Computed values

Crystal	Space group	Functional	Remark	Mean electron effective mass [electron masses]
MgCdZn2Te3Se	Cm	MGGAC	-	0.19
CsSrTlI6	P312	r2SCAN	-	0.88
Cu2TeI3Br3	P1	vdW-DF2	-	0.46
Mg3Zn3HfO8 (magnesium zinc hafnium oxide)	C2/m, No. 12	r2SCAN	-	0.29
TeAsBr	P3m1	r2SCAN+D4	-	0.25
Ba2Ca2As2O	I4/mmm	SCAN	-	0.24
Zn3Ca2STe4	R3m, No. 160	PBEsol	-	0.13
Na2ZrF6 (sodium zirconium fluoride)	P-31m, No. 162	AM05	doubtful	6.08
TlCdPCl6	P312	MGGAC	-	1.62
Bi2Ba5OTe	P4/mmm, No. 123	PBEsol	-	0.16
ordered Mg0.25Zn0.75Se0.5S0.25Te0.25	Cm, No. 8	mTASK	-	0.22
KInW2O8 (potassium indium tungsten oxide)	P-3m1, No. 164	PBEsol	doubtful	2.87
Ge2PtSe5S	Cm, No. 8	LDA	-	0.36
ordered Sb2Se0.5Te2.5	C2/m, No. 12	HLE17	-	0.13
SnHfGe2O7	C2	optPBE-vdW	doubtful	2.01
PbBi2S4	R-3m	LDA	-	0.19
PNO2F6	Cmmm, No. 65	LDA	doubtful	5.76
ordered Ba1.5Sr0.5GeSe4	Pm, No. 6	LDA	-	0.34
CdHgSeTe	P-6m2	HSE06	-	0.18
Bi6S2Se2Te5	C2/m, No. 12	r2SCAN	-	0.16
Ca3SnSe4 (calcium tin selenide)	Pm-3m, No. 221	PBEsol	doubtful: the gap is so narrow that the bands may be inverted	0.06
CuZn2AlTe4 (copper zinc aluminum telluride)	I-42m, No. 121	PBEsol	-	0.09
K2Ca2SbBi	P4mm, No. 99	r2SCAN	-	0.23
HgBeZn2S4 (mercury beryllium zinc sulfide)	R3m, No. 160	r2SCAN	-	0.20
FrScSe2 (francium scandium selenide)	P63/mmc, No. 194	PBEsol	-	0.51
TiHf2SeS5	P1, No. 1	optB88-vdW	doubtful	0.65
LiBiF6 (lithium bismuth fluoride)	P312, No. 149	HISS	-	1.06
ordered Ba0.25Sr0.25Ca0.5O	Cmmm, No. 65	r2SCAN	doubtful	0.57
LiLa2AuO2Se2	P-4m2	r2SCAN	-	0.29
Ca2SrRa3Se3Te3	Cm, No. 8	r2SCAN	doubtful	0.41
LuTaS4 (lutetium tantalum sulfide)	C2/c, No. 15	BEEF-vdW	-	0.47
InSbS3	Cmc21, No. 36	MS1	-	0.37